YIrSi3 (space group I4mm), free carriers (electrons) by HSE06 with spin–orbit coupling → thermopower at 900 K for a doping level of 1e+18 cm⁻³ 2 μV/K, thermopower at 900 K for a doping level of 1e+19 cm⁻³ 2 μV/K, thermopower at 900 K for a doping level of 1e+20 cm⁻³ 2 μV/K, thermopower at 900 K for a doping level of 1e+21 cm⁻³ 2 μV/K